Computed values

WC gives Ti₂CN in R-3m (+6.75% shear, axes [0001] and [11-20]) an average DOS within approximately ±0.2 eV of the Fermi level of 0.329 states/eV per atom and an average band velocity magnitude at EF of 5.878 10⁵ m/s.
PET-OMat-S (machine-learned potential) predicts that Cu3Au-type PdAu₃ has an atomic volume of 17 Å^3/atom.
PBE predicts that MnZnTe₂ (manganese zinc telluride) in P-6m2 has a magnetic moment of 1.2 μB/atom.
PET-OMat-S (machine-learned potential) predicts that TaSi₃C₂Ge₂ in Pm has an incompressibility of 132 GPa.
PBE gives FeMoPBi in P3m1 a D(EF) of 0.993 states/eV per atom, an average band velocity magnitude at EF of 2.268 10⁵ m/s, a spin polarization around the Fermi energy of -49.54 % and a maximum site-projected spin moment of 1.272 μ_B.
GFN1-xTB (tight binding) gives Ga₅AlP₄As₂ in Cm (remark: without LO-TO splitting) a highest Γ-point phonon frequency of 377 1/cm.
PBE predicts that Zn₄SnGeSi₂N₈ in P1 (-3% (001) biaxial strain) has a longest N bond length in the first coordination shell of 2.098 Å and a strain along the (001) plane normal of 2.425 %.
r2SCAN gives Al3GaSe4 in I422 (at 3 GPa) a calculated bandgap energy of 0.0 eV.
PBE gives GaAl₂N₃ (gallium aluminum nitride) in P3m1 (-2% (0001) biaxial strain) a CBM effective mass of 0.29 m₀.
PBE predicts that MoCoCu₂ intermetallic in Amm2 ([100] axis strained uniaxially by +3%) has a magnetic moment of 0.1 μB/atom.
MACE-MPA-0 (machine-learned potential) gives Nb₄CN₃ in Cmmm a softest optical mode frequency at q = 0 (negative if unstable) of -59.86 1/cm.
GFN1-xTB (tight binding) gives ordered MoS₀.₇₅Se₁.₂₅ in P3m1 (-1.6% (0001) biaxial strain) (remark: doubtful: it relaxed to a cell whose proportions differ from the given one's by over 8%) an atomic volume of 19 Å^3/atom.